DFT results

LuTiTaO$_6$ (Pnc2, No. 30) | HSE | magnetic moment per atom 0.0 μ_B/atom
FeCo$_2$B$_3$ (Cmcm, No. 63) | r²SCAN (remark: the magnetic order is undecided) | magnetic moment per atom 0.0 μ_B/atom